First-principles data

Q: What does r²SCAN on HSE06 geometries give for Be_Si in 4H-SiC (P6₃mc) (4H host, spin-1 center with charge 0 at the hexagonal silicon site, roughly Cs symmetric)?
A: The N↑ − N↓ summed over all Be atoms is 0.10 electrons, the N↑ − N↓ summed over all C atoms is 1.83 electrons and the N↑ − N↓ summed over all Si atoms is 0.07 electrons.